Computed values

## amorphous HfO2 with 6.7 OH per nm², reaction O-[C3H9Si]* + Y(MeCp)3 → O-Y(MeCp)2* + [C3H9Si]MeCp (Y(MeCp)3 = tris(methylcyclopentadienyl)yttrium) at a full inhibitor layer of (dimethylamino)trimethylsilane (bound by SiMe3(NMe2) + H* → SiC3H9* + C2H7N; 2.5 per nm²), less one molecule per cell,, 1.19 nm² cell, gas at 10 Pa
transition-state theory on HSE06-D3(BJ)//r²SCAN+rVV10 results
remark: not checked against measurements; a higher saddle may lie on the way; a spectator ligand has slipped on or left its metal; one patch of a glass that a learned potential made; with estimated vibrations
decadic logarithm of the rate coefficient in s⁻¹ for reaction out of the adsorbed state at 250 °C: -24.4

## clean ruthenium (0001) surface, reaction C6H9* + H2O → BuCCH + OH* at a full inhibitor layer of 1-hexyne (bound by BuCCH → C6H9* + ½ H2; 6.3 per nm²), 1.57 nm² cell, gas at 10 Pa
transition-state theory on r²SCAN+rVV10 results
remark: this method missed its lab check on layers' densities and losses; a higher saddle may lie on the way; a lower path may exist; other bonds change too
log10 k$_{r}$ (reverse reaction, k$_{r}$ in s⁻¹) at 250 °C: 5.6

## amorphous Si$_{2}$N$_{2}$O surface terminated with 1.7 NH$_{2}$, 3.4 OH and 3.4 NH groups per nm², reaction O-H* + MoOCl4 → O-MoCl4(OH)*, 1.18 nm² cell
rev-vdW-DF2//r²SCAN+rVV10 results
remark: r2SCAN+rVV10 missed its lab check on barriers; a lower path may exist; its edge-sharing tetrahedra may be unusually reactive; one patch of a glass that a learned potential made; the slab has a lower form
reaction barrier from the adsorbed state: 1.06 eV
TS energy relative to separated reactants: 0.09 eV

## native oxide of molybdenum, modeled as amorphous MoO$_{3}$ with 4.1 OH per nm², reaction O-H* + MoO2Cl2 → O-MoO2Cl* + HCl at a full inhibitor layer of pyridine (bound by pyridine → C5H4N* + H*; 2.0 per nm²), 1.46 nm² cell, gas at 10 Pa
transition-state theory on optB88-vdW//r²SCAN+rVV10 results
remark: not checked against measurements; from a constrained structure, not a true saddle; one patch of a glass that a learned potential made; with estimated vibrations
log10 k$_{r}$ (reverse reaction, k$_{r}$ in s⁻¹) at 400 °C: 12.7
log10 of the reactive sticking coefficient at 400 °C: 0.0

## SiOCH, modeled as methylated amorphous SiO$_{2}$ with 2.8 Si-CH$_{3}$ and 1.4 OH per nm², reaction O-H* + CCTBA → O-Co2(CO)6(C6H10·H)* (CCTBA = dicobalt hexacarbonyl tert-butylacetylene), 1.45 nm² cell
rev-vdW-DF2//r²SCAN+rVV10 results
remark: not checked against measurements; one patch of a glass that a learned potential made; the slab may have a lower form
E(adsorbed products) − E(separated reactants): 0.35 eV

## clean copper (111) surface, TiI4 adsorbed on a full inhibitor layer of butanethiol (bound by BuSH → C4H9S* + ½ H2; 6.1 per nm²), less one molecule per cell,, 1.48 nm² cell
transition-state theory on r²SCAN+rVV10 results
remark: not checked against measurements; with estimated vibrations
Arrhenius desorption activation energy of the intact molecule at 400 °C: 0.80 eV
log10(A$_{des}$ / s⁻¹) for molecular desorption at 400 °C: 17.4
decadic logarithm of the molecular desorption rate constant in s⁻¹ at 250 °C: 9.7
decadic logarithm of the molecular desorption rate constant in s⁻¹ at 400 °C: 11.4
decadic logarithm of the molecular desorption rate constant in s⁻¹ at 550 °C: 12.5

## clean tungsten (110) surface, reaction ZrCp(NMe2)3 → C11H22N3Zr* + H* (by C-H scission; ZrCp(NMe2)3 = (cyclopentadienyl)tris(dimethylamido)zirconium) at a full inhibitor layer of butanethiol (bound by BuSH → C4H9S* + ½ H2; 6.1 per nm²), 1.48 nm² cell, gas at 10 Pa
transition-state theory on rev-vdW-DF2//r²SCAN+rVV10 results
remark: not checked against measurements; from a constrained structure, not a true saddle; the final products' energy is unknown; with estimated vibrations
log10 of the site-normalized net reaction rate in s⁻¹ at 150 °C, with competing channels neglected: -87.8
log10 of the site-normalized net reaction rate in s⁻¹ at 250 °C, with competing channels neglected: -72.4
log10 of the site-normalized net reaction rate in s⁻¹ at 350 °C, with competing channels neglected: -61.9

## a-Si$_{3}$N$_{4}$ with 4.3 NH$_{2}$/nm² and 4.3 NH/nm², reaction Ru(acac)2(CO)2 → RuC12H14O6* (in which the surface's Si-N bond parts; Ru(acac)2(CO)2 = bis(acetylacetonato)dicarbonylruthenium), 2.33 nm² cell
optB88-vdW//r²SCAN+rVV10 results
remark: r2SCAN+rVV10 missed its lab check on barriers; its edge-sharing tetrahedra may be unusually reactive; one patch of a glass that a learned potential made; the slab has a lower form
reaction barrier from the adsorbed state: 1.39 eV
TS energy relative to separated reactants: 0.18 eV